otherwise H-passivated Ge(001)-2×1 surface, reaction GeH3CH3(g) → GeH2CH3* + H* (dissociative adsorption) at the two atoms of one dimer (bare Ge and bare Ge), 2.56 nm² supercell by r²SCAN+rVV10 → length of the new Ge-Ge bond in the product 2.42 Å, length of the new H-Ge bond in the product 1.54 Å